Q: What does optB88-vdW give for TaWTe₄ (P6̄m2)?
A: The formation energy from the elements is -0.13 eV/atom.